PBEsol ΔSCF on r2SCAN+rVV10 geometries gives a surface Rh atom (bonded to 9 Rh, and to O of the adsorbate; 0.1 Å above the adsorbate-free surface's top heavy atom) beside intact adsorbed EtOH on adsorbate-free Rh(111) (coverage 1.01 × 10¹⁴ cm⁻²) an E$_B$(Rh 3d5/2) (E$_F$ = 0, calibrated to one experimental line) of 307.01 eV and a XPS chemical shift of Rh 3d5/2 from the substrate component of -0.21 eV.